a-InGaZnO₄, In atom (neighbours O at 2.04, 2.09, 2.09 and 2.60 Å; nearest metal Ga at 3.20 Å; 1.72 Å from the defect) at an O vacancy (charge +1; the missing O was bonded to 2 In and 1 Ga; nearest metals In at 1.7 Å, Ga at 1.9 Å, In at 2.3 Å, Ga at 3.7 Å and Ga at 3.7 Å); LAK on r²SCAN geometries (remark: not checked against measurements; a learned potential made the glass; the isotropic part lacks core polarization; this form is never the stable one in HSE06); Fermi contact term for ¹¹⁵In 941 MHz; principal value of A(¹¹⁵In) with the smallest magnitude 873 MHz; principal value of A(¹¹⁵In) with the second-largest magnitude 877 MHz; principal value of A(¹¹⁵In) with the largest magnitude 1073 MHz